Simulation summary

W (110), bare, reaction Si(OH)(OtBu)3 → Si(OtBu)3* + OH* (Si(OH)(OtBu)3 = tris(tert-butoxy)(hydroxy)silane) at a full inhibitor layer of aniline (bound by aniline → C6H6N* + ½ H2; 2.7 per nm²), at a gas pressure of 10 Pa, in a 1.48 nm² simulation cell
functional: transition-state theory on optB88-vdW//r2SCAN+rVV10
remark: not checked against measurements; from a constrained structure, not a true saddle; the product can fall back, so it assumes a further step that takes 1 s; with estimated vibrations
log10 of the net rate per site in s⁻¹, ignoring competing reactions (150 °C): -8.5
log10 of the net rate per site in s⁻¹, ignoring competing reactions (250 °C): -8.6
log10 of the net rate per site in s⁻¹, ignoring competing reactions (350 °C): -9.9

amorphous HfO2 with 6.7 OH/nm², reaction O-H* + HfCp(NMe2)3 → O-Hf(C5H5)(NMe2)2* + HNMe2 (HfCp(NMe2)3 = (cyclopentadienyl)tris(dimethylamido)hafnium) at a full inhibitor layer of 1-hexyne (bound by BuCCH + OH* → C6H9* + H2O; 5.0 per nm²), less one molecule per cell,, at a gas pressure of 10 Pa, in a 1.19 nm² simulation cell
functional: transition-state theory on r2SCAN+rVV10
remark: not checked against measurements; from a constrained structure, not a true saddle; one patch of a glass that a learned potential made; the final products' energy is unknown; with estimated vibrations
log10 of the net rate per site in s⁻¹, ignoring competing reactions (150 °C): -38.9
log10 of the net rate per site in s⁻¹, ignoring competing reactions (250 °C): -32.9
log10 of the net rate per site in s⁻¹, ignoring competing reactions (350 °C): -28.7

(111)-oriented TiN terminated by a full monolayer of NH instead of the next plane of nitrogen, reaction N-H* + MoOCl4 → N-MoOCl3* + HCl, at a gas pressure of 10 Pa, in a 0.93 nm² simulation cell
functional: transition-state theory on r2SCAN+rVV10
remark: this method missed its lab check on sticking probabilities; crowded by its periodic images; its electronic state is in doubt; the adsorbed molecule is an ion; the path was followed in a higher electronic state; the saddle may be that of another motion
log10 of the net rate per site in s⁻¹, ignoring competing reactions (150 °C): -13.1
log10 of the net rate per site in s⁻¹, ignoring competing reactions (250 °C): -7.9
log10 of the net rate per site in s⁻¹, ignoring competing reactions (350 °C): -4.4
log10 of the net rate per site in s⁻¹, ignoring competing reactions (450 °C): -1.8

bare Ru(0001), reaction [C7H5O2]* + Ru(EtCp)2 → EtCp* + [C7H5O2]Ru(EtCp)* (Ru(EtCp)2 = bis(ethylcyclopentadienyl)ruthenium) at a full inhibitor layer of benzoic acid (bound by PhCOOH → C7H5O2* + ½ H2; 1.9 per nm²), 1.57 nm² cell, gas at 10 Pa
functional: transition-state theory on rev-vdW-DF2//r2SCAN+rVV10
remark: not checked against measurements; from a constrained structure, not a true saddle; its electronic state is in doubt; the final products' energy is unknown; with estimated vibrations
log10 of the net rate per site in s⁻¹, ignoring competing reactions (150 °C): -43.2
log10 of the net rate per site in s⁻¹, ignoring competing reactions (250 °C): -35.3
log10 of the net rate per site in s⁻¹, ignoring competing reactions (350 °C): -29.8